DFT results

Within the Bethe-Salpeter equation for an X-ray absorption spectrum (on r2SCAN's bands), monoclinic Sn2OF5 in #12 (remark: at one of F's 4 sites) is found to have a Bethe–Salpeter F 1s photoabsorption cross section at the lowest-energy peak of 1.10 Mb. Within the Bethe-Salpeter equation for an X-ray absorption spectrum (on r2SCAN's bands), monoclinic Ga2MgH2F6 in #12 is found to have a Bethe–Salpeter F 1s photoabsorption cross section at the lowest-energy peak of 0.99 Mb.